r²SCAN predicts that Cs2PdI6 (I4/mmm) has an electronic permittivity by r2SCAN of 8.78. r²SCAN predicts that NbS2Br2 (C2/m) has an electronic permittivity by r2SCAN of 5.04. r²SCAN predicts that Ba2CaF6 (P-62m) has an electronic permittivity by r2SCAN of 2.47. r²SCAN gives K4Tl2SCl4 (P4/mnc) an electronic permittivity by r2SCAN of 3.97.